According to MACE-MPA-0 (machine-learned potential), C3Cr2Ti2 (No. 166) has an atomic volume of 10.5 A^3/atom. According to HSE06, the (0 0 1) face of BRbS3 (No. 14) (11.2 Å film) has an E_vac − E_VBM of 5.44 eV. At the HSE06 level, AlNbPd14 (No. 123) shows an electronic density of states near the Fermi level (within about 0.4 eV) of 0.612 states/eV per atom. At the SG4 level, Al4AuBa2Pt (No. 38) (remark: doubtful: it includes the strain energy of another functional's geometry) shows an E_form of -0.61 eV per atom. According to LAK, a sheet of TaSe2H (R3m) (3 layers) (remark: doubtful) has an electron affinity of 3.62 eV. According to LDA, a neutral germanium antisite on the rhodium site in BaCaGe2Rh2 (No. 99) (24-atom cell, from the pure elements) (remark: doubtful: it includes the strain energy of another functional's geometry) has an E_form of 1.76 eV. According to PBEsol, a (110) slab of InNbZr2 (about 12 Å thick, with Pb for the outermost In) has an average nearest-neighbor distance of 2.901 Å, a vertical distance between the top and bottom atoms of 10.78 Å and a shortest interatomic distance between a substituted site and the remainder of the film of 3.078 Å. According to HSE06+D3(BJ), niobium on the molybdenum site in Mo2Se8TaW (No. 44) (1 in 4) (remark: doubtful: it includes the strain energy of another functional's geometry) has a ΔE_sub of -0.65 eV. At the HISS level, Fe3SiY2 (No. 194) shows a total magnetic moment per atom of 1.15 μB/atom. According to HSE06, a neutral zinc monovacancy (next to 2 Se and 2 Te) in HgSeTeZn (No. 1) (32-atom cell, from the pure elements) (remark: doubtful: it includes the strain energy of another functional's geometry) has an E_form of 3.43 eV. According to r2SCAN, Ba3Sn2SrTe6 (No. 1) has a hole eff. mass (directional harmonic avg.) of 0.722 m0. According to PBEsol, CoRh2Se3S (R-3m) has an atomic volume of 17.3 A^3/atom. At the TASK level, a (11-20) slab of RbS2Sc (about 10 Å thick) shows an electron affinity of 1.68 eV. According to HSE06+D3(BJ), Nb2S4Se2W (No. 8) has a computed E_gap of 0.00 eV. At the PBEsol level, a (110) slab of AlPdZr2 (about 11 Å thick, with Ga for the outermost Al) shows an electronic density of states near the Fermi level (within about 0.2 eV) of 0.834 states/eV per atom. According to r2SCAN, a neutral Pt-on-Ag antisite (8-fold site) in Ag3PtF7 (Cm) (33-atom cell) (remark: doubtful) has a computed maximum gap around the Fermi energy of 0.295 eV.